According to r2SCAN meta-GGA, CuCd2GaTe4 [I-42m] has a r2SCAN phonon thermal conductivity in the a direction at 300 K from Boltzmann transport theory of 4.51 W m⁻¹ K⁻¹, a lattice thermal conductivity along the b axis at 300 K (BTE, r2SCAN) of 4.51 W m⁻¹ K⁻¹, a lattice thermal conductivity along the c axis at 300 K (BTE, r2SCAN) of 4.11 W m⁻¹ K⁻¹, a cutoff MFP giving half of the total lattice thermal conductivity at 300 K by the BTE with the r2SCAN meta-GGA of 100.2 nm, a κL (avg., isotopically pure, 300 K, r2SCAN-BTE) of 4.43 W m⁻¹ K⁻¹ and a four-phonon contribution to the total scattering rate of heat-carrying phonons at 300 K (BTE, r2SCAN) of 17.0 %. According to Boltzmann equation in the hybrid HSE06, with Mg's mass set to 72.6, MgSc2Te4 [C2/m] (temperature: 300, mass of: Mg, mass: 72.6) has an average κL at 300 K (HSE06 BTE, one element's mass modified) of 2.28 W m⁻¹ K⁻¹, a largest eigenvalue of the κl tensor at 300 K (Peierls–Boltzmann equation, HSE06, mass of one species rescaled) of 2.88 W m⁻¹ K⁻¹, a phonon thermal conductivity κph in the lowest-κ direction at 300 K, from the Boltzmann equation with the HSE06 hybrid functional and a modified mass for one element of 1.81 W m⁻¹ K⁻¹, a lattice thermal conductivity anisotropy ratio κ_max/κ_min at 300 K (BTE, HSE06, one element's mass changed) of 1.59, a HSE06-BTE mean phonon thermal conductivity κph at 300 K with no isotope disorder and the mass of one element substituted of 2.31 W m⁻¹ K⁻¹ and a HSE06-BTE average phonon linewidth normalized by frequency at 300 K with mass substitution on one element of 2.09 %.